| crystal | space group | case | functional | remark | result |
|---|---|---|---|---|---|
| MAX-phase V2GaC(11-20) | - | 4.4-Å-thick slab | LDA | - | density of states within about 0.2 eV of the Fermi level 0.488 states/eV per atom |
| HfPd2Au(110) | P4/mmm, no. 123 | 4.8-Å-thick slab | HSE12s | doubtful | density of states within about 0.2 eV of the Fermi level 0.396 states/eV per atom |
| L21 GdPd2In(110) | - | 4.8-Å-thick slab | PBEsol+SOC | doubtful | density of states within about 0.2 eV of the Fermi level 1.179 states/eV per atom |
| ZrCoSi(100) | Pnma, no. 62 | 12.8-Å-thick slab | HSE06 | - | density of states within about 0.2 eV of the Fermi level 0.456 states/eV per atom |
| Y3CoAl3Sn2 | P-62m | (10-10) surface, 18.6 Å film | HSE06 | - | density of states within about 0.2 eV of the Fermi level 0.289 states/eV per atom |
| Pd5Ag2(001) | C2/c, no. 15 | 10.7-Å-thick slab | LDA | - | density of states within about 0.2 eV of the Fermi level 1.637 states/eV per atom |
| ZrCr2Al4 | I4/mmm, no. 139 | - | PBEsol | - | density of states within about 0.2 eV of the Fermi level 0.787 states/eV per atom; shear modulus (Hill average) 87.81 GPa; Young's modulus (Hill average) 219.7 GPa; elastic constant C11 250.9 GPa; elastic constant C12 131.3 GPa; elastic constant C13 57.57 GPa |
| Cr2Pd6Ni(010) | Fmmm, no. 69 | 11.1-Å-thick slab | r2SCAN | not the ground state | density of states within about 0.2 eV of the Fermi level 1.020 states/eV per atom; spin polarisation near the Fermi level 28.86 %; largest spin moment on one atom 3.060 μB |
| YbPd2Si | - | (010)-oriented film, ~10 Å thick | GAM | - | density of states within about 0.2 eV of the Fermi level 0.565 states/eV per atom |
| Mg2Ag2In(100) | P4/mbm, no. 127 | 3.8-Å-thick slab | r²SCAN+SOC | doubtful | density of states within about 0.2 eV of the Fermi level 0.449 states/eV per atom |
| Mn2Pt6Ni | Fmmm | (001) surface, 5.8 Å film | LDA | not the ground state | density of states within about 0.2 eV of the Fermi level 1.125 states/eV per atom; spin polarisation near the Fermi level 33.53 %; largest spin moment on one atom 3.630 μB |
| Cu2HfP2 | P-3m1 | - | HSE06 | - | density of states within about 0.2 eV of the Fermi level 0.079 states/eV per atom |